DFT results

Formula, Space group, Theory, Remark, Energy of mixing from Ag2ClI and Ag2BrI in the P4mm structure [meV/atom]
Ag4BrClI2, I4mm, PBEsol+D3(BJ), doubtful: it includes the strain energy of another functional's geometry, 3.257